pre-reaction complex of the gas-phase protolysis RuF₅ + HN(CH₃)₂ → Ru(N(CH₃)₂)F₄ + HF, on the quartet potential energy surface by ωB97X-D3(BJ) → H–F distance (bond formed in the reaction) 2.45 Å, Mayer bond order of the H–F bond formed in the reaction 0.00
the reactant complex of the gas-phase protolysis HfHF3 + H2 → HfH2F2 + HF, singlet by ωB97X-D3(BJ) → H–F distance (bond formed in the reaction) 2.60 Å, Mayer bond order of the H–F bond formed in the reaction 0.00
pre-reaction complex of the gas-phase protolysis GaF₃ + CH₃CH(CH₃)OH → Ga(CH₃CH(CH₃)O)F₂ + HF, spin singlet by ωB97X-D3(BJ) → H–F distance (bond formed in the reaction) 2.60 Å, Mayer bond order of the H–F bond formed in the reaction 0.00
the product complex of the gas-phase protolysis RuH(O)F3 + H2 → RuH2(O)F2 + HF, singlet by ωB97X-D3(BJ) → H–F distance (bond formed in the reaction) 0.95 Å, Mayer bond order of the H–F bond formed in the reaction 0.91